Task: estimate the MVS result for Ta3NaK2O9 [P-3m1] (-2.4% biaxial strain in the (0001) plane, other dimensions held).
Answer: calculated Eg (direct) 3.287 eV

Q: What does SCAN give for Al2Ga4InP7 [R3m]?
A: The calculated Eg (direct) is 1.643 eV.

Q: What does DSH give for C10H12O8 [P-1] (at 3 GPa)?
A: The calculated Eg (direct) is 6.801 eV.

Task: estimate the r2SCAN0 result for GeSi2 [P-3m1] (+2.4% biaxial strain in the (0001) plane, other dimensions held).
Answer: calculated Eg (direct) 1.651 eV

Task: estimate the MS1 result for Al3Ga3InAs7 [R3m] (-2.25% biaxial strain in the (0001) plane).
Answer: calculated Eg (direct) 0.714 eV

Q: What does r2SCAN+D3(BJ) give for C14H18Ag2Cl4N2 [C2/m] (-1.5% biaxial strain in the (001) plane)?
A: The calculated Eg (direct) is 0.711 eV.

Task: estimate the r²SCAN result for iridium dinitride (IrN2) [P2_1/c] (-1.5% biaxial strain in the (100) plane).
Answer: calculated Eg (direct) 1.048 eV

Task: estimate the CAM-B3LYP result for Zn2SnCdTe4 [I-4] (-0.75% biaxial strain in the (001) plane).
Answer: calculated Eg (direct) 4.096 eV